Calculated properties

compound & case & functional & remark & harmonic O–H bond-stretching wavenumber [cm^-1] & oxygen–hydrogen bond length [Å] & QTAIM charge of H [e] \\
\hline
interstitial H in a non-crystalline Al-Sn-Zn mixed oxide (Al:Sn:Zn = 1:2:4 by moles of metal) & +1 charge state, OH with O bonded to Zn (2.04 Å) and Sn×2 (2.25/2.45 Å), d(H···O) = 1.87 Å to the next O & DFT-r2SCAN & a learned potential made the glass; this method's wavenumbers just missed their lab check & 3318 & 0.986 & 0.60 \\
interstitial H in non-crystalline In-Sc oxide of metal ratio In:Sc = 5:1 & in charge state +1, bonded as H–O(In)2(Sc) with O–In 2.17, 2.25 Å and O–Sc 2.39 Å, next O 2.14 Å from H & DFT-r2SCAN & a learned potential made the glass; this method's wavenumbers just missed their lab check & 3540 & 0.977 & 0.60 \\